First-principles data

Calculations on Li1 Na1 O2 Zn1 in I4mm, tetragonal (at 7.5 GPa) with PBEsol yield a volume of 11.3 Å³/atom. Calculations on Al1 Fe1 Ni3 Pd3 in P-4m2, tetragonal with PBEsol yield a volume of 12.5 Å³/atom.